| Formula | Space group | Functional | Bulk modulus K [GPa] |
|---|---|---|---|
| Ga4AlP2As3 | Cm | GFN1-xTB (tight binding) | 60 |